## Mg2PBr in R3m, (11-20) surface, 4.2 Å film
SCAN results
remark: doubtful: it includes the strain energy of another functional's geometry
surface energy γ: 0.38 J/m^2

## cubic AlN (110) in No. 216, 7.7 Å slab
PET-MAD-S 1.6 (machine-learned potential) results
surface energy γ: 2.50 J/m^2

## Fe2CoNi in Pmmm, (110) surface, 8.1 Å film
EAM (force field) results
surface energy γ: 1.59 J/m^2

## orthorhombic BaSi (001) in No. 63, 4.1 Å slab
PET-OMat-S (machine-learned potential) results
surface energy γ: 0.49 J/m^2

## Mg10CdPb in P-62m, (10-10) surface, 14.3 Å film
DFT-LDA results
remark: doubtful: it includes the strain energy of another functional's geometry
surface energy γ: 0.89 J/m^2

## orthorhombic GaCl₂ (001) in No. 52, 9.5 Å slab
DFT (PBEsol) results
surface energy γ: 0.04 J/m^2

## beta-TaNO in P21/c, (010) surface, 10.1 Å film
PET-OMAD-S (machine-learned potential) results
surface energy γ: 3.16 J/m^2

## rhombohedral PdAu (112̄0) in No. 166, 5.6 Å slab
DFT-LDA results
surface energy γ: 1.85 J/m^2